First-principles data

Crystal	System	Method	Remark	Initial-state In 1s core-level binding energy shift relative to the In average in the defect-free film [eV]	In 1s BE shift (initial state only, same atom, defective minus pristine) [eV]
am-InGaZnO4	In atom (neighbours O at 2.10, 2.11, 2.13, 2.16 and 2.35 Å; nearest metal Ga at 3.27 Å; 2.56 Å from the defect) at an O vacancy (charge +2; the missing O was bonded to 3 In and 1 Ga; nearest metals In at 2.2 Å, Ga at 2.4 Å, In at 2.4 Å, In at 2.6 Å and Ga at 3.4 Å)	r2SCAN meta-GGA	not checked against measurements; a learned potential made the glass; without the cell's charged background, about 0.2 eV higher per unit of positive charge; with the core hole its sign may differ	0.84	0.42